Formula & Symmetry & Case & Theory & Result \\
\hline
NiCo$_3$Mn$_2$Si$_2$ & R3m & pair: Co Ni & PET-OMATPES, in a cluster expansion on structures that the potential relaxed and DFT didn't & anti-site defect concentration at T = 1000 K (MLIP-trained CE) 75 %; E$_{ord}$ (MLIP-CE) 2 meV per atom \\
Lu6VSb2 & P-62m & pair: Sb V & PET-OMATPES, in a cluster expansion on structures that the potential relaxed and DFT didn't & anti-site defect concentration at T = 1000 K (MLIP-trained CE) 0.0 %; E$_{ord}$ (MLIP-CE) 91 meV per atom \\
Mg3CrN4 & Pmn21 & pair: Cr Mg & PET-OMATPES, in a cluster expansion on structures that the potential relaxed and DFT didn't & anti-site defect concentration at T = 1000 K (MLIP-trained CE) 0.0 % \\
SnAuY & R3m & pair: Sn Y & PET-MAD, in a cluster expansion on structures that the potential relaxed and DFT didn't & anti-site defect concentration at T = 1000 K (MLIP-trained CE) 0.0 % \\